When monoclinic Y2C3N6 (No. 12) is calculated with GGA-PBEsol, the calculated smallest direct gap is 2.551 eV.
When rhombohedral Zr4Cr (No. 166) is calculated with GGA-PBEsol, the frequency of the lowest Γ-point optical mode (negative values denote imaginary frequencies) is 96.15 1/cm.